DFT results

formula  symmetry  functional  cell volume per atom [Å³ per atom]
Sc4MnZn  P-1  DFT (r2SCAN)  21.0